{"compound": "Sc2AlN3", "space_group": "C2/m", "method": "r2SCAN", "calculated band gap [eV]": 0.78}
{"compound": "GeSiN2O", "space_group": "P21", "system": "(100) surface, 19.2 Å film", "method": "r²SCAN+rVV10", "calculated smallest direct gap [eV]": 3.688}
{"compound": "Hf3TiN4", "space_group": "P-1", "system": "vanadium-on-Hf substitution (site 2 of 2), under +1.5% of biaxial strain in the (010) plane ({110} on the underlying cubic axes), 1 in 12", "method": "revPBE", "remark": "doubtful", "net spin magnetisation per cell [μB]": 1.26}
{"compound": "Li4PbSe2I2", "space_group": "P4/mmm", "system": "neutral Pb vacancy, 36-atom cell", "method": "PBE", "remark": "doubtful: the moment doesn't fit the electron count, so bands are partly filled on this k-mesh", "net spin magnetisation per cell [μB]": 0.903, "largest local magnetic moment (spin contribution) [μB]": 0.206}
{"compound": "InGa2As3", "space_group": "Imm2", "system": "(010) face, 12.5 Å film", "method": "r2SCAN", "mean nearest-neighbor separation [Å]": 2.471, "slab thickness between the outermost nuclei [Å]": 10.97, "shortest interatomic distance [Å]": 2.426}
{"compound": "GeSi3O8", "space_group": "Cmmm", "system": "Ag-on-Si substitution (site 1 of 2), 1 in 12", "method": "PBEsol", "net spin magnetisation per cell [μB]": 0.999, "largest local magnetic moment (spin contribution) [μB]": 0.382}
{"compound": "Cu4SnN4", "space_group": "P-43m", "method": "PET-OMat-S (machine-learned potential)", "Hill-averaged shear modulus GH [GPa]": 51.61, "Hill-averaged Young's modulus [GPa]": 138.1, "single-crystal elastic constant C11 [GPa]": 211.9, "single-crystal elastic constant C12 [GPa]": 106.3, "single-crystal elastic constant C44 [GPa]": 50.84, "Poisson's ratio (Voigt–Reuss–Hill average)": 0.337}
{"compound": "BiS2", "space_group": "C2/m", "system": "(001) surface, 13.2 Å film", "method": "PBEsol", "mean nearest-neighbor separation [Å]": 2.431, "slab thickness between the outermost nuclei [Å]": 11.90, "shortest interatomic distance [Å]": 2.069}
{"compound": "InGaAlAs3", "space_group": "P3m1", "system": "Sn-on-In substitution, 1 in 4", "method": "PBEsol", "remark": "doubtful", "ΔE_sub [eV]": 0.78}
{"compound": "MgZnSn2O6", "space_group": "R3", "method": "LDA", "remark": "doubtful: it includes the strain energy of another functional's geometry", "energy relative to the composition-weighted average of ZnSnO3 and MgSnO3 in their R-3 forms [meV per atom]": -1.438}
{"compound": "rutile (TiO2)", "system": "(100) face, 11.5 Å film", "method": "r2SCAN", "surface energy γ [J/m²]": 1.00, "experimental value": "TiO2 (rutile, P42/mnm): mean surface energy 2.2 J/m² (surface enthalpy)"}
{"compound": "WCoAl", "space_group": "P3112", "system": "(0001) face, 4.3 Å film", "method": "LDA", "mean density of states in a window of roughly ±0.2 eV centred on EF [states/eV per atom]": 0.691}
{"compound": "Cu4Zn2ZrGeS8", "space_group": "Amm2", "method": "PBEsol", "density [g/cm3]": 4.426, "mean nearest-neighbor separation [Å]": 2.287, "a-axis length [Å]": 7.565, "b-axis lattice constant [Å]": 7.563, "lattice constant c [Å]": 10.56, "average distance from Zr to its 4 nearest neighbors [Å]": 2.411}
{"compound": "berndtite (SnS2)", "space_group": "P-3m1", "system": "Sb-on-Sn substitution, 1 in 9", "method": "PBEsol", "calculated E_gap (HOMO-LUMO) [eV]": 0.000}
{"compound": "ScYN2", "space_group": "P4/mmm", "system": "(110) face, 4.7 Å film", "method": "PBE", "calculated smallest direct gap [eV]": 0.413}
{"compound": "HfZr2S6", "space_group": "P-3m1", "system": "(0001) face, 8.7 Å film", "method": "rVV10", "VBM depth below vacuum [eV]": 5.62}